Simulation summary

r²SCAN predicts that interstitial oxygen in amorphous indium gallium zinc oxide (In:Ga:Zn = 3:1:1) (at a site where it rests at charge 0 as a peroxide ion, with O bonded to Ga at 1.95 Å, Zn at 2.14 Å, In at 2.30 Å, and O bonded to Zn at 2.09 Å, In at 2.26 Å, In at 2.43 Å) (remark: a learned potential made the glass; not checked against measurements, and a related check on crystals missed; one site in one model; includes a lasting rearrangement of the glass) has a transition level above valence band (0/-2) of 0.54 eV.
r2SCAN+rVV10 on r2SCAN geometries gives an Ru atom inserted into amorphous Ta2O5 (average of the lowest-energy sites of the cells) (remark: not checked against measurements; a learned potential made the glass; charge or spin leaves the guest in some cells) a transition level above valence band (0/-1) of 3.60 eV.
r2SCAN+rVV10+SOC gives Mn substitutional at the W site of freestanding single-layer 2H-WS2 (remark: such values missed their lab check) a transition level above valence band (-1/-2) of 2.33 eV, a transition level below conduction band (-1/-2) of -0.62 eV and a transition level relative to the vacuum level (-1/-2) of -3.40 eV.
G₀W₀@r2SCAN + r2SCAN relaxation energies gives W on Zr's site in monoclinic ZrO2 (space group P21/c) (remark: spin-orbit coupling matters here, and is left out; less sure for a partly filled d or f shell; a charge may not be stable; the host's gap may be too narrow; not converged with the cell's size; not checked against measurements) a transition level above valence band (-1/-2) of 5.36 eV.